First-principles data

1. theta-TaN, shear strain of +4.5% between the [1-100] and [11-20] directions: SG4 DOS near E<sub>F</sub> (about ±0.2 eV) 0.029 states/eV per atom, ΔE vs. the undeformed cell 15.89 meV/atom, shear stress component 10.74 GPa
2. tetragonal Ce<sub>2</sub>Ni<sub>4</sub>InSi<sub>3</sub> (No. 115): SevenNet-l3i5 (machine-learned potential) lowest ω<sub>opt</sub>(Γ) (< 0 if imaginary) 49.07 1/cm
3. tetragonal NbCo<sub>3</sub>Zn<sub>2</sub> (No. 123): PBEsol+SOC total magnetic moment per atom 0.03 μ_B/atom
4. monoclinic Au<sub>4</sub>Ga<sub>4</sub>TeSe<sub>7</sub> (No. 6): SevenNet-l3i5 (machine-learned potential) (remark: without LO-TO splitting) highest optical phonon frequency at Γ 246 1/cm